Simulation summary

a shorted capacitor of polar (Pca21) Hf0.5Zr0.5O2 (111) between Pt(111) electrodes, 6 cation planes thick, ordered alloy, fcc Pt strained to fit the film, abrupt single-domain model, polarization counted from cubic fluorite, with 1/2 N added for each outermost cation at its top interface, polarized toward the top interface by r²SCAN+rVV10 (remark: not checked against measurements; an electrode reconstructed) → out-of-plane electric field in the film (negative if it opposes the polarization) -2.0 MV/cm
short-circuited TiN(111)/Pca2_1-HfO2(001)/TiN(111) heterostructure with each electrode terminated by its Ti plane, 10 cation planes thick, rock-salt TiN strained to fit the film, abrupt single-domain model, polarization counted from cubic fluorite by TASK on r²SCAN+rVV10 geometries (remark: not checked against measurements) → out-of-plane electric field in the film (negative if it opposes the polarization) 0.3 MV/cm
zero-bias MIM junction of FE Hf0.5Zr0.5O2(001) (Pca2_1) with W(110) on both sides, 8 cation planes thick, ordered alloy, bcc W strained to fit the film, abrupt single-domain model, polarization counted from cubic fluorite, with 1/2 F added for each outermost cation at its top interface, polarized toward the top interface by RPBE on r²SCAN+rVV10 geometries (remark: not checked against measurements) → out-of-plane electric field in the film (negative if it opposes the polarization) 3.0 MV/cm